| Compound | Space group | Case | Functional | Result |
|---|---|---|---|---|
| Ga4AlAsPSb3 | Cm | - | HSE06@PBE | theoretical bandgap energy 0.82 eV |
| Na2CoC2O6 | P-1 | - | r2SCAN meta-GGA | net magnetization 0.00 μ_B/atom |
| In3GaSb4 | Pm | - | MACE-MPA-0+D3(BJ) (machine-learned potential) | shear modulus (VRH average) 19.83 GPa; E_VRH 52.12 GPa |
| Ga3AlP3As | Cm | +1.5% uniaxial deformation along [010] | WC | cell volume per atom 21.3 Å3/atom |